First-principles data

Nd3O13H17 in Pm | a learned potential, on a structure that the potential relaxed and DFT didn't | volume by a learned potential, on a structure that it relaxed and DFT didn't: 8.58 Å³ per atom | formation energy by a learned potential, on a structure that it relaxed and DFT didn't: -1.739 eV per atom | energy above rivals by a learned potential, on a structure that it relaxed and DFT didn't: 24 meV per atom
ScFe2Si2 in Pbcm | DFT (r2SCAN) | shear modulus: 114.1 GPa | Young's modulus: 272 GPa
Li8Ba2Cd9 in R-3m, no spin | DFT (r2SCAN) | volume: 23.4 Å³/atom
ordered Cs0.5Na0.5FeO2 in R-3 | r²SCAN+U | volume: 17.0 Å³/atom
Hg2ZrOF6 in Fd-3m | DFT (r2SCAN) | volume: 13.6 Å³/atom
PmPd6Bi in P4/mmm | DFT (r2SCAN) | formation energy: -0.53 eV/atom
CaCdB2O5 in Pc | DD-RSH-CAM with spin-orbit coupling | computed band gap: 7.04 eV
Pb2Au3I13 in R-3 | DFT-PBE | computed least direct gap: 1.03 eV